Calculated properties

Task: estimate the DD-r2SCAN result for a vacancy of O next to a vacancy of Zr in HfZrO4 (space group Pc) (on the O site with 1 Hf + 2 Zr neighbours at a mean 2.11 Å, net spin 0 μB at charge -2 and 1 μB at charge -3).
Answer: (3-/2-) thermodynamic transition level above the valence band edge 5.37 eV and (3-/2-) thermodynamic transition level below the conduction band edge 0.96 eV

Task: estimate the r2SCAN-D4//ωB97X-D3(BJ) result for the reactant complex of the gas-phase abstraction Ni(EtCp)2 + OH → Ni(cyclo[C(CH2CH2)CHCHCHCH])(EtCp) + H2O (doublet) (remark: not checked against measurements).
Answer: ΔH(298 K) relative to separated reactants -147.1 kJ/mol

Task: estimate the r2SCAN + T-matrix and Boltzmann transport result for the point defect W(Ga) in GaN (defects with charge +1 and 2 unpaired electrons, no phonon scattering by free carriers, mean over crystal directions) (remark: this method missed its lab check on dopants that give free carriers; the defect's scattering is probably a little low; leaves out scattering by the defect's spin or reorientation).
Answer: critical defect density n_c for a 10% loss of lattice thermal conductivity (LTC) at 300 K 3.1e+18 cm^-3 and critical defect density n_c for a 50% loss of lattice thermal conductivity (LTC) at 300 K 5.6e+19 cm^-3

Q: What does r²SCAN give for an O atom (bonded to 3 Ga; 2.73 Å from the defect) at an O vacancy (charge 0; the missing O was bonded to 3 Ga; nearest metals Ga at 1.5 Å, Ga at 1.6 Å, Ga at 2.1 Å, Ga at 3.3 Å and Ga at 3.4 Å) in amorphous In-Ga oxide (In:Ga = 1:5) (remark: not checked against measurements; a learned potential made the glass; with the core hole its sign may differ)?
A: The O 1s binding energy shift without final-state effects, relative to the O average in the defect-free film is 0.25 eV and the O 1s binding energy shift in the initial-state approximation, relative to the same atom without the defect is -0.30 eV.

Task: estimate the HSE06 result for a nearest-neighbor S(O)–V(O) pair in monoclinic HfO2 (space group P2_1/c, #14) (charge -1, spin 1/2, on the O site with 3 Hf at a mean 2.08 Å and the O site with 3 Hf at a mean 2.08 Å, about C1 symmetry, nucleus: Hf with 6 O at 2.04 to 2.31 Å and 1 S at 2.40 Å, 4.46 Å from the atom with the most spin) (remark: hardly checked against measurements for such a metal; this charge is never the stable one; the orbital term is left out, and may be large; the isotropic part lacks core polarization).
Answer: smallest-magnitude principal value of the ¹⁷⁷Hf hyperfine tensor 22.2 MHz, hafnium-177 hyperfine interaction tensor eigenvalue with the middle absolute value 22.9 MHz and ¹⁷⁷Hf HFC principal value A_ii (greatest in magnitude) 26.5 MHz

Q: What does r2SCAN+rVV10 give for Zr(NEtMe)4 adsorbed on hydroxylated wurtzite ZnO(0001), with 5.6 bridging OH per nm² (non-dissociative adsorption, θ = 0.69 nm⁻²) (remark: partly dissociated, with a bond stretched by over 18%; the slab has an unscreened polarization field; a bond of the surface opens)?
A: The Bader charge on the adsorbate (net, positive for electron loss) is 0.03 e and the change in vacuum level on adsorption is 1.03 eV.

Task: estimate the optB88-vdW on rev-vdW-DF2 geometries result for an ordered monolayer of the alkyne C8H6 (R-C≡CH → RCC* + ½ H2, R = phenyl) on bare TiN(100) (remark: not checked against measurements; a small difference, which magnifies errors).
Answer: ΔE_rxn per additional molecule for a coverage change from 3.20 to 3.74 nm⁻² (exothermic if negative) -0.9 eV and ΔE_rxn per additional molecule for a coverage change from 3.74 to 4.48 nm⁻² (exothermic if negative) -0.9 eV

Task: estimate the r2SCAN+rVV10 result for the band of the rock of CH3 bonded to Si (mixed with the rock of CH3 bonded to Si and W; the lower in wavenumber of 2 such; one mode per cell) at the reacting site after the step SiMe3(NMe2) → SiMe3* + NMe2* on bare W(110) surface (slab model with a cell area of 1.1 nm²) (remark: such values missed their lab check in r2SCAN+rVV10; the product may have lower forms).
Answer: harmonic frequency ω 723 1/cm and harmonic wavenumber with deuterium substituted for hydrogen 535 1/cm

Q: What does r2SCAN+rVV10 give for the reaction Ti-O + HCl → Ti-Cl + H-O of one molecule with one Ti-O bond in glassy SrTiO3 (attack on Ti in one TiO5 unit, breaking a representative 1.83 Å bond to O with 2 Ti and 2 Sr neighbors at 90°, 94° and 129° to that bond) (remark: a learned potential made the glass; other bonds change too; the molecule falls apart with no barrier; the attacked bond doesn't fully break)?
A: The reaction-energy zero-point correction ΔZPE (free gas and pristine glass as reference) is 0.13 eV.

Task: estimate the r2SCAN+rVV10 result for the point defect Ir(Mg) in tetragonal ordered Mg0.5Zn0.5Se (space group P-4m2, #115) (chemically ordered alloy).
Answer: minimum Ir–Se interatomic distance in charge state +2 2.41 Å, distance of the Ir atom from the lattice site, charge +2 0.01 Å, minimum Ir–Se interatomic distance in charge state +1 2.45 Å, distance of the Ir atom from the lattice site, charge +1 0.02 Å, minimum Ir–Se interatomic distance in charge state 0 2.49 Å and distance of the Ir atom from the lattice site, charge 0 0.01 Å

Q: What does RPBE + defect scattering theory give for an added Al atom in Al3Li (space group Pm-3m) (having taken the site of one Li, which it pushed off) (remark: not checked against measurements; less reliable, as a host atom has left its site)?
A: The dρ_0/dc (c → 0) is 4.03 μΩ cm per at.%.

Task: estimate the HSE06 + one-dimensional multiphonon theory result for the point defect Hg(Al) in corundum (Al2O3) (spin state with total moment 0 μB for defect charge -1 and 1 μB for defect charge -2) (remark: such values missed their lab check badly, and real capture can be far faster).
Answer: direct nonradiative multiphonon electron capture cross section at T = 300 K, initial charge state -1 3.5e-16 cm², direct nonradiative multiphonon electron capture cross section at T = 150 K, initial charge state -1 7.8e-17 cm², direct nonradiative multiphonon electron capture cross section at T = 450 K, initial charge state -1 7.2e-16 cm², direct multiphonon electron capture coefficient at 300 K for the defect in charge state -1 6.6e-09 cm³/s and apparent activation energy for thermally activated electron capture, from σ_n(T) near 300 K, capture at charge -1 0.05 eV